Crystal  Space group  Case  Functional  Remark  Result
NbV3Se10  P1  -  LDA  -  D(E) averaged from about 0.4 eV below to about 0.4 eV above EF 0.687 states/eV per atom
CaScSb  P4/nmm  -  AM05+SOC  -  volume 26.6 Å^3/atom
Pt2B  P4/mmm  -  MS-B86bl  -  ΔHf -0.14 eV per atom
Ba2CuSi  R3m  in the unit cell of Ba2PtSi  r2SCAN  doubtful: two programs disagree under PBEsol  (ρλ)_avg over directions 30.54 10⁻¹⁶ Ω m²; ρλ figure of merit for basal-plane transport 24.71 10⁻¹⁶ Ω m²
α-Bi2SeO5  Aem2  +1.6% biaxial strain in the (100) plane  PET-OMat-S+D3(BJ) (machine-learned potential)  -  softest optical mode frequency at q = 0 (negative if unstable) -36.55 cm-1
Ti2N2S  P-3m1  -  HSE06  doubtful  calculated minimum direct band gap 1.373 eV
PdPbBr6  R-3m  -  PBEsol  -  ΔHf -0.62 eV per atom
MgCd2Zn3Se6  P3m1  -  PBEsol+D3(BJ)  -  volume 24.0 Å^3/atom